At the DD-r2SCANH level, TlCdInI6 [P312] shows a theoretical energy gap of 2.99 eV.
At the vdW-DF2 level, Pd₈Te [I4/mmm] (under uniaxial strain of -2% in the [001] direction) shows a theoretical energy gap of 0.00 eV.
At the GW (G0W0 from r2SCAN) level, AlInB₂As₄ [Pmm2] shows a theoretical energy gap of 0.77 eV.
According to PBEsol, RuNb₃ [Fm3̄m] has a theoretical energy gap of 0.00 eV.
According to PBEsol, In₂LuTe₂S₂ [Cm] has a theoretical energy gap of 0.00 eV.
At the HISS level, Heusler SnRu₂Zr (+1% biaxial (001) strain at constant perpendicular cell length) (remark: doubtful) shows a theoretical energy gap of 0.74 eV.
At the MS-PBEl level, MgCd2HgS4 [Pm] shows a theoretical energy gap of 1.40 eV.
According to r2SCAN, CuLaC₂ [Cmcm] has a theoretical energy gap of 0.00 eV.
At the DD-r2SCANH level, RbLi2BiBr6 [R-3] shows a theoretical energy gap of 5.60 eV.
At the r2SCAN+D3(BJ) level, ZrAs2O6F2 [P-3m1] shows a theoretical energy gap of 4.58 eV.
According to AM05, Sn₃InAg₄Sb₄ [Pm] has a theoretical energy gap of 0.00 eV.
According to HSEsol, ZrHfSi₂O₈ [I4̄] ((001)-plane biaxial strain: -2.4%) has a theoretical energy gap of 6.18 eV.
At the LDA level, ZrSe₂ [R3̄m] (under 3 GPa pressure) shows a theoretical energy gap of 0.00 eV. In experiments on ZrSe2 (C6 (CdI2 type), P-3m1) at ambient pressure, the optical gap is 1.2 eV (298 K).
At the r2SCANh+SOC level, Lu₂IClBr₄ [P1] shows a theoretical energy gap of 4.52 eV.
At the HISS level, CuPN₂ [I4̄2d] (under uniaxial strain of -1.2% in the [001] direction) shows a theoretical energy gap of 3.97 eV.
According to HISS+SOC, Cd₄SSe₂Te [P4̄m2] has a theoretical energy gap of 1.48 eV.